Simulation summary

formula, system, method, remark, C_Q(⁷¹Ga) [MHz], electric field gradient asymmetry parameter
non-crystalline Ga-Zn oxide of metal composition Ga:Zn = 5:1, "Ga atom (bonded to 5 O; 2.38 Å from the defect) at interstitial H (charge +1; as a hydroxyl; nearest metals Ga at 2.4 Å, Ga at 2.4 Å, Ga at 2.6 Å, Zn at 2.7 Å and Zn at 3.1 Å)", DFT-r2SCAN, such values missed their lab check; a learned potential made the glass, 12.9, 0.43